First-principles data

compound; symmetry; case; method; remark; result
Si(CH₃)₄ + SiHCl → CH₃SiHClSi(CH₃)₂CH₃ (insertion, gas phase); -; -; transition-state theory with Eckart tunneling on ωB97M-V//ωB97X-D3(BJ); "this method missed its lab check on rates; may be far slower at low pressure"; "log10 of the rate constant in cm³ molecule⁻¹ s⁻¹ (100 °C, high-pressure limit) -25.0; log10 of the rate constant in cm³ molecule⁻¹ s⁻¹ (200 °C, high-pressure limit) -22.7; log10 of the rate constant in cm³ molecule⁻¹ s⁻¹ (300 °C, high-pressure limit) -21.3; log10 of the rate constant in cm³ molecule⁻¹ s⁻¹ (400 °C, high-pressure limit) -20.2"
wurtzite aluminum nitride; P6₃mc; molybdenum atom occupying an aluminum lattice site, total magnetization (μB): 2 for q = +1, 1 for q = 0; HSE06; "the spin is unsure; from an extrapolated curve; such barriers missed their lab check, and real ones can be far lower"; classical capture barrier from the configuration-coordinate curves (electron capture at charge +1) 0.44 eV
α-Al₂O₃(0001) surface without adsorbates; -; "band of the antisymmetric deformation of CH3 bonded to Si (the lower in wavenumber of 2 such; 5 modes per cell) at the reacting site after the step SiMe3Cl → SiMe3* + Cl*, cell area 1.4 nm²"; PBEsol; "such values missed their lab check in r2SCAN+rVV10; other bonds also changed, which the equation doesn't show; the product may have lower forms"; harmonic wavenumber (intensity-weighted mean) 1369 cm-1
gaseous Ti(SiH3)(OMe)3; -; name: trimethoxo(silyl)titanium; binary-encounter-Bethe (BEB) theory on G0W0 levels//ωB97X-D3(BJ); not checked against measurements; "electron-impact ionization rate coefficient (Maxwellian electrons, kT = 2 eV) 6.7e-16 m³/s; electron-impact ionization rate coefficient (Maxwellian electrons, kT = 3 eV) 5.1e-15 m³/s; electron-impact ionization rate coefficient (Maxwellian electrons, kT = 5 eV) 3.2e-14 m³/s; electron-impact ionization rate coefficient (Maxwellian electrons, kT = 10 eV) 1.6e-13 m³/s"
oxygen vacancy (V_O) close to the interface of indium-terminated InP(001) with Al₂O₃; -; 5.8 Å into the amorphous Al2O3 from interface 1, the upper cation-terminated (001) face of InP against Al2O3, total charge +1, reaction: H in the O vacancy → the vacancy + H on a nearby anion; r2SCAN + transition-state theory with a kT/h prefactor; "one path at one site in one model; not checked against measurements"; "log10 of the zero-point-corrected forward rate per second (at 125 °C) -16.4; log10 of the zero-point-corrected forward rate per second (at 400 °C) -4.2"
hexagonal gallium(III) nitride; -; defect pair of a gallium vacancy and a manganese atom occupying a gallium lattice site, most stable geometry for each charge state; DD-r2SCAN; "the spin is unsure; not checked against measurements"; "relaxation volume (charge -1, Fermi level at the valence band top) 2.6 Å³; relaxation volume (charge -1, Fermi level at the conduction band bottom) -3.4 Å³; slope of the formation energy with tensile biaxial strain in the (001) plane (charge -1, Fermi level at the valence band top) -112 meV/%; slope of the formation energy with tensile strain under uniaxial stress along [100] (charge -1, Fermi level at the valence band top, minimum over orientations) -66 meV/%; slope of the formation energy with tensile strain under uniaxial stress along [100] (charge -1, Fermi level at the valence band top, maximum over orientations) -23 meV/%"
Al₂O₃/SiO₂ gate stack on Si(001); -; "Si atom (bonded to 3 Si at 2.40 to 2.46 Å; 0.0 Å from the defect's centre; 0.2 Å into the Si from the Si/SiO2 interface at the channel's upper face) at a Si dangling bond (backed by three Si) (charge -1; 0.2 Å into the Si from the Si/SiO2 interface at the channel's upper face) in a stack"; PBEsol ΔSCF on HSE06 geometries; "atoms' shifts narrowly missed their lab check; one small model of the interface; the frozen core made Si's shifts 12% too large in test molecules"; "core-level Si 2p binding-energy shift (relative to the mean line inside the Si without the defect) -1.05 eV; initial-state part of the Si 2p shift (relative to the mean line inside the Si without the defect) -1.01 eV; final-state (screening) part of the Si 2p shift (relative to the mean line inside the Si without the defect) -0.04 eV"
diamond cubic silicon; Fd3̄m; defect pair of a substitutional sulfur dopant and a substitutional sulfur dopant, charge +1, spin 1/2, about D3d symmetry, nucleus: S with 3 Si at 2.29 to 2.30 Å, part of the defect, 2.29 Å from the atom with the most spin, mean of 2 alike; HSE06; "probably depends on the cell's size; sensitive to the k-mesh; the isotropic part lacks core polarization"; "isotropic ³³S hyperfine coupling a 105 MHz; axial ³³S hyperfine coupling b (A∥ = a + 2b) 0.93 MHz"
zinc blende ZnSe; F4̄3m; indium atom occupying a zinc lattice site, net charge +1 per defect, number density 1 x 10^20/cm^3, scattering by free charge carriers excluded; PBEsol (partly with r2SCAN force constants) + T-matrix and Boltzmann transport; the same calculation in r2SCAN missed its lab check on dopants that give free carriers; "mean phonon-defect scattering rate from the mass change alone (0.5 THz) 0.012 ns⁻¹; mean phonon-defect scattering rate from the mass change alone (1 THz) 0.38 ns⁻¹; mean phonon-defect scattering rate from the mass change alone (1.5 THz) 8.7 ns⁻¹; mean phonon-defect scattering rate from the mass change alone (2 THz) 14 ns⁻¹; mean phonon-defect scattering rate from the mass change alone (3 THz) 5.0 ns⁻¹"
bare Rh(111) surface; -; "surface Rh atom (bonded to 9 Rh, and to Si of the adsorbate; 0.1 Å above the adsorbate-free surface's top heavy atom) beside the adsorbed product of the step SiCl4 → SiCl3* + Cl*, areal coverage of 1.01 per square nanometer"; RPBE ΔSCF on r2SCAN+rVV10 geometries; "its lab check passed, but had no case like this; the product may have lower forms"; "core-level Rh 3d5/2 binding energy (from the Fermi level, calibrated to one measured line) 307.16 eV; core-level Rh 3d5/2 binding-energy shift (relative to the substrate's own line) -0.06 eV"
a-InGaO (In:Ga = 2:1); -; "O atom (bonded to 3 In and 1 Ga; 3.21 Å from the defect) at interstitial H (charge +1; as a hydroxyl; nearest metals In at 2.5 Å, In at 2.6 Å, In at 2.8 Å, Ga at 2.8 Å and In at 3.1 Å)"; HSE06 on r2SCAN geometries; "such values missed their lab check; a learned potential made the glass"; quadrupole coupling C_Q of ¹⁷O 2.04 MHz
zirconium mononitride; Fm3̄m; diffusion of interstitial chromium; RPBE on r2SCAN geometries; not checked against measurements; "migration barrier (in all three dimensions) 0.58 eV; solution energy at the highest saddle (against bulk Cr) 7.82 eV"